First-principles data

Compound  Space group  System  Theory  Result  measured
Sc2CoAs  Amm2  -  PBEsol  density of states within about 0.2 eV of the Fermi level 0.721 states/eV per atom; mean Fermi velocity 2.076 10⁵ m/s; shear modulus (Hill average) 56.50 GPa; Young's modulus (Hill average) 145.2 GPa; Poisson's ratio (Hill average) 0.284; longitudinal speed of sound in a polycrystal 5.832 km/s  -
Nb$_4$Co$_3$Ni  Amm2  -  PET-OMat-S (machine-learned potential)  energy of formation -0.1 eV/atom  -
SnGeSi2O8  P3  -  rigid-ion Morse (force field)  volume 20 Å³/atom  -
thiourea (CH4N2S)  Pnma  -  HSE06+D3  calculated smallest direct gap 4.642 eV  -
NbPt  Pmma  -  HSE06  calculated band gap 0.0 eV  NbPt (phase not stated): band gap 0 eV (a metal, no gap)
ZrMnGe  I4/mmm  [001] axis strained uniaxially by +2.25%  PBEsol  volume 16 Å³/atom  -
SnPb7Se4Te4  Pm  -  r²SCAN+rVV10  mean distance from the Pb site to its 3 nearest neighbours 3.102 Å  -
HfSnMgN  Cmcm  -  HISS  calculated band gap 0.0 eV  -
TiRuRhB  F-43m  -  HSE06  energy of formation -0.6 eV/atom  -
KRuO$_3$  R-3  -  MACE-MPA-0 (machine-learned potential)  bulk modulus 60 GPa  -
Zr$_3$HfSe$_2$Te$_6$  P2/m  ε$_{biax}$ = +2.4% in the (010) plane, all other strains zero  rev-vdW-DF2  density of states within about 0.4 eV of the Fermi level 0.292 states/eV per atom; energy relative to the unstrained cell 6.342 meV/atom; mean in-plane stress, positive in tension 1.355 GPa  -
HfSn$_4$S$_8$Se$_2$  C2/m  biaxially strained by +3% in the (001) plane  SevenNet-l3i5+D3(BJ) (machine-learned potential)  volume 24 Å³/atom  -